Simulation summary

DFT-r2SCAN gives InP:Sc (F-43m, [Sc] = 1.2×10²¹ cm⁻³, 6.25% of the In sublattice) (ordered neutral dopants, r2SCAN+rVV10 lattice parameters of the pristine host, spin-orbit coupling neglected) (remark: not checked against measurements) a mean energy of the second-lowest Sc d level in the conduction band relative to the VBM of 3.90 eV, a minimum energy of the second-lowest Sc d band within the conduction band, measured from the valence-band edge of 3.68 eV, a top of the next-to-lowest Sc d band inside the conduction band, referenced to the VBM of 4.07 eV, an occupancy of the next-lowest Sc d level in the conduction band of 0.0 % and a share on Sc of the second-lowest Sc d level in the conduction band of 31 %.